Computed values

formula; system; method; remark; quadrupole coupling C_Q of ⁶⁷Zn [MHz]
a-InGaZnO₄ (low density, 5.53 g/cc); "Zn atom (bonded to 3 O; to 4 O without the defect; 2.70 Å from the defect) at an O vacancy holding one H (charge +1; as H on metal; the missing O was bonded to 2 In and 1 Zn; nearest metals In at 2.1 Å, In at 2.1 Å, Zn at 2.7 Å, Zn at 3.6 Å and Zn at 3.6 Å)"; HSE06 on r²SCAN geometries; "such values missed their lab check; a learned potential made the glass"; 54.9